B on Si's site with added H near the interface of pseudomorphic Si0.75Ge0.25 on Si(001), depth in Si₀.₇₅Ge₀.₂₅ = 3.4 Å, relative to interface 1
functional: HSE06 hybrid DFT
remark: one site in one model; not checked against measurements
binding energy of H referenced to interstitial H (8.3 Å into Si₀.₇₅Ge₀.₂₅), Fermi energy at the VBM of Si₀.₇₅Ge₀.₂₅, positive = bound: 0.84 eV
Eb (positive = bound) vs. H_i at 8.3 Å depth in Si₀.₇₅Ge₀.₂₅, EF = (EV + EC)/2 of Si₀.₇₅Ge₀.₂₅: 0.84 eV
binding energy (positive if bound) relative to interstitial H 8.3 Å into the Si₀.₇₅Ge₀.₂₅, Fermi level at the CBM of Si₀.₇₅Ge₀.₂₅: -0.06 eV

clean Ta(110) single-crystal surface, ordered monolayer of the carboxylic acid C7H5F9O2 (R-COOH → RCOO* + ½ H2, R = 1H,1H,2H,2H-perfluorohexyl), 3.26 molecules per square nanometre, with 1 in the computational cell
functional: rev-vdW-DF2
remark: this kind of calculation missed its lab check; such tilts were far too large; a carboxylate has bent over, and binds through its carbon too
chain tilt angle from the surface normal: 42 °

Al(CH3)3 adsorbed on Mo(321) precovered with 7.2 Cl per nm², 1.11 nm² cell
functional: optB88-vdW//rev-vdW-DF2
remark: the same calculation in rev-vdW-DF2 missed its lab check on clean surfaces; an adsorbed state may be short-lived
adsorption energy E_ads (negative = bound): -0.45 eV
change in adsorption energy relative to the clean surface (positive = weaker binding): 1.92 eV

gas-phase protolysis Ti(N(CH3)2)2Cl2 + HI → Ti(N(CH3)2)Cl2I + HN(CH3)2
functional: r2SCAN-D4//ωB97X-D3(BJ)
remark: the same calculation in ωB97M-V missed its lab check on transition metals' reaction enthalpies
ΔrH(298 K): -40.7 kJ/mol

a-InGaZnO (In:Ga:Zn = 1:1:4), Zn atom (bonded to 4 O; 2.97 Å from the defect) at interstitial H (charge +1; as a hydroxyl; nearest metals Zn at 2.4 Å, Ga at 2.4 Å, Zn at 2.6 Å, In at 2.7 Å and Ga at 2.8 Å)
functional: HSE06 on r2SCAN geometries
remark: such values missed their lab check; a learned potential made the glass; includes a lasting rearrangement of the glass
⁶⁷Zn NMR quadrupolar coupling parameter C_Q: 11.7 MHz

substrate-free Hf₀.₅Zr₀.₅O₂ film 6 cation layers thick, cut parallel to the (1̄11) plane of the monoclinic P21/c crystal, Hf and Zr on alternating planes, bare faces, 2 Lu_Hf + 1 V_O in each 44 Å² cell, dopants at the film centre
functional: one-shot HSE06 on r2SCAN+rVV10 orbitals and geometries
remark: not checked against measurements; the k-mesh can miss a band edge; 4f levels left out
ionization potential (IP) at the face with the higher vacuum level: 7.59 eV
ionisation energy on the lower-vacuum-level side: 7.55 eV
electron affinity (E_vac − EC), higher-E_vac face: 2.70 eV
electron affinity Eea of the termination with the lower vacuum energy: 2.66 eV
calculated VBM–CBM gap (counting any surface states): 4.89 eV

α-quartz silica, Ge(Si)–V(O) pair, total magnetization (μB): 1 for q = -1, 0 for q = -2
functional: r2SCAN meta-GGA
remark: the same atoms are lower as another defect; such energies were too low in their lab check
vertical photoionization energy for electron emission from charge state -2: 1.57 eV
vertical optical emission energy, defect to valence band, charge -2 before capture: 5.04 eV

amorphous HfO₂ on an amorphous InGaZn₄O₇ substrate, O atom (bonded to 3 Zn at 1.94 to 2.08 Å and 1 In at 2.21 Å; 4.9 Å from the defect's centre; 3.3 Å into the amorphous InGaZn4O7 from the interface) at an O vacancy with added N (charge +2; spin moment 1 μB; 0.6 Å into the amorphous HfO2 from the interface) in a stack
functional: HSE06 ΔSCF
remark: atoms' shifts narrowly missed their lab check; one small model of the interface; the mean of any spin-split line; includes a wider rearrangement of the stack
core-level shift (CLS) of O 1s from its mean binding energy inside the pristine (defect-free) amorphous InGaZn₄O₇: 0.34 eV

amorphous In-Ga-Zn oxide (In:Ga:Zn = 1:3:6), O atom (bonded to 1 Ga and 3 Zn; 3.17 Å from the defect) at interstitial H (charge -1; as a hydroxyl; nearest metals Zn at 2.6 Å, Zn at 2.6 Å, Zn at 2.6 Å, Ga at 2.6 Å and Zn at 2.8 Å)
functional: r2SCAN meta-GGA
remark: such values missed their lab check; a learned potential made the glass; it may ionize in a larger cell; metals trap two of the electrons, and in HSE06 such forms are almost never as stable as charge +1; includes a lasting rearrangement of the glass
¹⁷O QCC (C_Q): -2.63 MHz
EFG tensor asymmetry: 0.74

Si dangling bond back-bonded to three Si atoms near the HfSiO₄/Si(001) interface, 0.6 Å into the Si from interface 1, the upper (001) face of Si against HfSiO4, total charge 0, reaction: Si-H + H2O → Si-OH + H2
functional: r2SCAN meta-GGA
remark: one path at one site in one model; not checked against measurements
forward activation energy: 2.05 eV
reverse energy barrier: 1.43 eV
reaction energy ΔEr (EFS − EIS): 0.63 eV

wurtzite aluminum nitride (space group P6₃mc), Mg(Al)–V(Al) pair, charge 0, spin 1, about Cs symmetry, nucleus: Mg with 4 N at 2.01 to 2.06 Å, part of the defect, 3.11 Å from the atom with the most spin
functional: r2SCAN on HSE06 geometries
remark: the ground state is unsure; may be spin-contaminated
²⁵Mg quadrupolar coupling constant CQ: 5.85 MHz
Voronoi atomic spin population ρ: -0.001 electrons

alpha-quartz germania (space group P3₁21), Y(Ge)–V(O) pair, charge 0, spin 1/2, about C1 symmetry, nucleus: O with 2 Ge at 1.75 to 1.77 Å, 1.77 Å from the atom with the most spin
functional: HSE06 hybrid DFT
remark: this charge is never the stable one
¹⁷O A-tensor eigenvalue of smallest magnitude: -5.71 MHz
¹⁷O A-tensor eigenvalue of intermediate magnitude: -6.80 MHz
¹⁷O A-tensor eigenvalue of largest magnitude: -52.8 MHz
A_iso^core(¹⁷O): 12.4 MHz